With PBEsol, we obtain for Al5Nb in Amm2 a theoretical bandgap of 0.00 eV.
Calculations on Ge2Ir2Sr in Fmmm with BLYP yield a cell volume per atom of 20.9 Å^3/atom.
With OFR2, we obtain for Heusler Ag2InLa a DOS within ~0.4 eV of EF of 0.455 states/eV per atom.
Calculations on Al2As2InN in Cm with HSE06 yield a DOS within ~0.2 eV of EF of 0.019 states/eV per atom.